Computed values

| compound | space group | functional | remark | energy relative to the CuPt type structure [meV/atom] |
|---|---|---|---|---|
| CuNi | Cmmm | vdW-DF-C09 | doubtful: it includes the strain energy of another functional's geometry | 49.57 |
| L10 FePd | P4/mmm | revPBE | doubtful: it includes the strain energy of another functional's geometry | -73.35 |